Computed values

orthorhombic LaRhIn2(0 0 1) [No. 63], 4.0 Å thin film
functional: HISS
remark: doubtful
DOS within ~0.2 eV of EF: 1.166 states/eV per atom

trigonal K2PdF6 [No. 164], neutral V_K, 27 atoms per supercell
functional: r2SCAN+rVV10
total spin magnetic moment of the cell: 1 μB
largest local magnetic moment (spin contribution): 0.140 μB

monoclinic ordered NaCl0.8Br0.2(1 1 0) [No. 12], 7.6 Å thin film
functional: DFT-r2SCAN
ionization potential (IP): 6.66 eV

Ti3Ni4 [R-3], Bi substituting for Ti, 1 in 12
functional: DFT-r2SCAN
remark: doubtful: the cells may differ in a second way, such as a distortion that only some of them made, so their differences needn't come from the stated change
c lattice constant: 4.988 Å
mean distance between the dopant and its 10 nearest neighbours: 2.811 Å
atomic volume change ΔΩ/Ω0: 2.401 %

orthorhombic Ni3Ge2 [No. 51]
functional: DFT-HSE06
theoretical bandgap: 0.00 eV

monoclinic Sc8PdCu2(1 1 0) [No. 12], 13.4 Å thin film
functional: DFT-HSE06
DOS within ~0.2 eV of EF: 0.710 states/eV per atom

tetragonal K2Li2SeTe [No. 99], neutral Te_Se, vs. pure elements, 48 atoms/cell
functional: rev-vdW-DF2
remark: doubtful: it includes the strain energy of another functional's geometry
defect formation energy: 0.38 eV

hexagonal V3S4 [No. 176], I_S (4-fold site), sublattice concentration 1/16
functional: DFT (LDA)
remark: doubtful: it includes the strain energy of another functional's geometry
substitution energy E_sub: 1.38 eV

Na2GeS3 [P21/c], Ga substituting for Ge, 25% Ga
functional: WC
total spin magnetic moment of the cell: 0.911 μB
largest local magnetic moment (spin contribution): 0.338 μB

monoclinic Ti3VC2N2(0 1 0) [No. 12], 4.5 Å thin film
functional: DFT-HSE06
theoretical bandgap: 0.00 eV

monoclinic Sr2Ag2Ge [No. 15]
functional: DFT-r2SCAN
volume per atom: 25.8 A^3/atom

tetragonal InAl4N4As [No. 82]
functional: DD-RSH-CAM
theoretical bandgap: 2.73 eV